First-principles data

r²SCAN+SOC + Boltzmann transport with a constant mean free path gives Ga$_2$Zr [#65] (r2SCAN structure, axes a < c < b) (remark: the same calculation in r2SCAN missed its lab check) an apparent carrier density from the size of the mean Hall coefficient at 295 K of 1.54 ×10²² cm⁻³ and a Hall mobility at 295 K per nm of mean free path of 2.21 cm²/(V s).

optB88-vdW//PBE0-D3(BJ) gives the gas-phase reaction Al(CH3CH(CH2)CH3)Br2 → AlHBr2 + CH3C(CH2)CH3 (remark: the same calculation in ωB97M-V missed its lab check on main-group barriers; the saddle lies below the separated products) an activation enthalpy at 298 K (one step) of 98.4 kJ/mol.

B2GP-PLYP-D3(BJ)//ωB97X-D3(BJ) gives the gas-phase dissociative electron attachment e⁻ + dmap → (CH3)2NCH2CHCH3 + O⁻ (parent molecule: 1-dimethylamino-2-propoxyl radical) (remark: not checked against measurements) a thermochemical threshold energy at 0 K of 2.47 eV.

HISS gives an O vacancy near the interface of SiO$_2$ on Si$_{0.5}$Ge$_{0.5}$(001) strained to Si (2.1 Å into the amorphous SiO2 from interface 2, at a site bonded to 2 Si) (remark: one site in one model; one charge is only metastable; the defect moves or rebonds away from this site; the same calculation in HSE06 missed its lab check) a transition level above valence band of Si0.5Ge0.5 (+2/+1) of -0.56 eV, a transition level above valence band of Si0.5Ge0.5 (+2/0) of -0.95 eV and a transition level above valence band of Si0.5Ge0.5 (+1/0) of -1.34 eV.

DFT (r2SCAN) gives an O atom (bonded to 1 In, 1 Ga and 1 Zn; 3.46 Å from the defect) at interstitial H (charge +1; as a hydroxyl; nearest metals Zn at 2.3 Å, In at 2.7 Å, In at 2.7 Å, In at 2.8 Å and Zn at 3.0 Å) in amorphous InGaZnO$_4$ quenched at 3 K/ps (remark: such values missed their lab check; a learned potential made the glass) a quadrupole coupling C_Q of ¹⁷O of 4.41 MHz and a field-gradient asymmetry η of 0.48.

ωB97M-V//r²SCAN+rVV10 gives the reaction Al* + CF3COOH(g) → Al(CF3COO)* + H* (on O) at a top Al atom (originally bonded to 3 O) on bare a-Al$_2$O$_3$ (1.11 nm² cell) (remark: not checked against measurements; one patch of a glass that a learned potential made) a reaction energy of the ligand's uptake of -2.84 eV.

HSE06 on r²SCAN geometries predicts that ZnO (hexagonal, P63mc) with 6.25% Y occupancy on the Zn site (2.6×10²¹ cm⁻³) (periodic array of neutral dopants, at the undoped r2SCAN lattice, no spin-orbit coupling) (remark: this method missed its lab check) has a rise of the absorption edge (undoped host with as many electrons in rigid bands) of 1.999 eV, an optical effective mass (undoped host with as many electrons in rigid bands) of 0.550 m_e and a unscreened plasma energy (undoped host with as many electrons in rigid bands) of 2.57 eV.

LAK + Boltzmann transport with a constant mean free path gives Ta3Be2 [P4/mbm] (r2SCAN structure) (remark: the same calculation in r2SCAN missed its lab check) an apparent carrier density from the size of the mean Hall coefficient at 295 K of 4.61 ×10²² cm⁻³ and a Hall mobility at 295 K per nm of mean free path of 1.43 cm²/(V s).

PBE0-D3(BJ)//ωB97X-D3(BJ) gives the homogeneous gas reaction Al(CH$_3$)$_3$ + SiF$_2$ → Al(SiF$_2$CH$_3$)(CH$_3$)$_2$ (bond insertion) a reaction enthalpy at 298 K of -149.3 kJ/mol.

ωB97X-D3(BJ) gives the gas-phase protolysis Cu(Me-amd) + HCOOH → Cu(HCOO) + HMe-amd (HMe-amd: N,N'-dimethylacetamidine, Me-amd: N,N'-dimethylacetamidinate) a reaction entropy at 298 K and 1 bar of 2.9 J/(mol K) and a zero-point contribution to the reaction enthalpy of 2.2 kJ/mol.

optB88-vdW//rev-vdW-DF2 gives scission of surface-bound Rh(CH$_2$CHCH$_2$)$_2$ into surface-bound Rh(CH$_2$CHCH$_2$) and CH$_2$CHCH$_2$ on Rh(211) (remark: this method puts whole depositions too far uphill) a reaction energy (each species adsorbed separately) of -0.57 eV.

scalar-relativistic PBE0 predicts that an isolated system of one neutral germanium atom and one neutral bromine atom (lowest electronic state found, relative to the separate atoms) (remark: not checked against measurements) has an interaction energy (0.25 Å apart) of 11319.2 eV, an interaction energy (0.3 Å apart) of 7336.8 eV, an interaction energy (0.35 Å apart) of 4881.1 eV, an interaction energy (0.4 Å apart) of 3409.3 eV, an interaction energy (0.45 Å apart) of 2439.2 eV and an interaction energy (0.5 Å apart) of 1775.4 eV.

r²SCAN+rVV10 predicts that antipolar orthorhombic Pbca ZrO$_2$ (clamped to the polar phase's (001) plane at +2% biaxial strain, in its own lowest orientation) has a mean Bader charge of Zr of 2.69 e and a mean Bader charge of O of -1.34 e.

r²SCAN+rVV10 predicts that O-deficient orthorhombic Pca2_1 HfO$_2$ with uncompensated vacancies on 4.69% of the O sites (stress-free, Hf32O61 cell, uniform polarization reversal through the tetragonal structure) has a mean travel of the anions relative to the cations of 0.621 Å and an effective charge of an anion over its travel of -1.94 e.

B2GP-PLYP-D3(BJ)//ωB97X-D3(BJ) gives the gas-phase ion-pair formation e⁻ + SiF2(SMe) → SiF(SMe)⁺ + F⁻ + e⁻ (remark: not checked against measurements) a thermochemical threshold energy at 0 K of 10.19 eV.

ωB97M-V//ωB97X-D3(BJ) gives the reaction ScBr$_3$(g) + SiH$_2$Cl$_2$(g) → Sc(SiHCl$_2$)Br$_2$(g) + HBr(g) (remark: not checked against measurements) a reaction enthalpy at 298 K of 151.1 kJ/mol, a Gibbs energy of reaction at 100 °C and 1 bar of 152.5 kJ/mol, a Gibbs energy of reaction at 200 °C and 1 bar of 153.1 kJ/mol, a Gibbs energy of reaction at 300 °C and 1 bar of 153.7 kJ/mol and a Gibbs energy of reaction at 400 °C and 1 bar of 154.3 kJ/mol.

hybrid DFT (HSE06) gives As in an interstitial position in rhombohedral NbLiO$_3$ [#161] (remark: the guest may have taken a host atom's site) a distance from the As atom to its nearest neighbour, O (charge +5) of 1.82 Å and a distance from the As atom to its nearest neighbour, O (charge +3) of 1.85 Å.

PBEsol on r²SCAN+rVV10 geometries predicts that the Mg–Hf pair replacing two host Ga atoms at the 180° domain wall lying in the (10-10) plane of wurtzite (P6_3mc) GaN (the zigzag inversion boundary IDB*, charge 0, defect at (0.333, 0.667, 0) and (-0.333, 0.333, -0.5) of the non-polar parent's cell, one defect per 99 Å² of wall) (remark: not checked against measurements; a deeper place may be missing) has a binding energy to the wall (positive if they attract) of 0.104 eV.

HISS predicts that an O vacancy with added 2 F near the interface of amorphous Al2O3 on amorphous InGaZn4O7 (0.2 Å into the amorphous Al2O3 from interface 1) (remark: one site in one model; a nearby site is lower; a lower state of another sort isn't counted; a lower structure may be missing; not checked against measurements) has a passivation reaction energy (negative if exothermic) exchanging atoms with F2 molecules (Fermi level at mid-gap of amorphous InGaZn4O7) of -5.93 eV and a passivation reaction energy (negative if exothermic) from 2 HF, releasing H2 (Fermi level at mid-gap of amorphous InGaZn4O7) of 0.15 eV.

DFT (r2SCAN) gives a Zn atom (bonded to 4 O and 1 H; to 4 O without the defect; 2.04 Å from the defect) at an O vacancy holding one H (charge -1; as H on metal; the missing O was bonded to 1 In and 3 Zn; nearest metals Ga at 1.5 Å, In at 1.8 Å, Zn at 2.5 Å, Zn at 2.6 Å and Zn at 3.3 Å) in non-crystalline In–Ga–Zn oxide with [In]:[Ga]:[Zn] = 1:1:4 (remark: not checked against measurements; a learned potential made the glass; metals trap two of the electrons, and in HSE06 such forms are almost never as stable as charge +1; without the cell's charged background, about 0.2 eV higher per unit of positive charge; with the core hole its sign may differ) an initial-state Zn 1s binding-energy shift (relative to its element's mean in the defect-free film) of -0.17 eV and an initial-state Zn 1s binding-energy shift (relative to the same atom without the defect) of 0.35 eV.

PBE0-D3(BJ) gives the gas-phase reaction SbH2Et → SbH + C2H6 (remark: not checked against measurements) a reaction enthalpy at 298 K of 66.4 kJ/mol and a reaction entropy at 298 K and 1 bar of 125 J/(mol K).

r²SCAN ΔSCF on r²SCAN+rVV10 geometries predicts that a Cl atom (in C3H7Cl2Si; bonded to Si, and to Ru of the surface; one of 2 alike) of reacted Si(nPr)Cl3 (split into C3H7Cl2Si (on Ru) and Cl (on Ru)) on bare Ru(0001) (coverage 0.99 per nm²) (remark: not checked against measurements; other products may be lower) has a core-level Cl 2p3/2 binding-energy shift (relative to Cl bonded to Si in gaseous Si(nPr)Cl3, after adding the adsorbate-free surface's work function) of -1.96 eV, an initial-state part of the Cl 2p3/2 shift (relative to Cl bonded to Si in gaseous Si(nPr)Cl3, after adding the adsorbate-free surface's work function) of 0.91 eV and a final-state (screening) part of the Cl 2p3/2 shift (relative to Cl bonded to Si in gaseous Si(nPr)Cl3, after adding the adsorbate-free surface's work function) of -2.87 eV.

DFT-PBEsol predicts that Si [Fd-3m] (in tension along [221], other stresses relaxed) (remark: not checked against measurements) has an engineering tensile strain at the peak stress of 20 %.

ωB97M-V without VV10//ωB97X-D3(BJ) gives gaseous WSCl4 (name: tetrachlorosulfidotungsten) (remark: not checked against measurements) a mean static electronic polarizability of 18.3 Å³.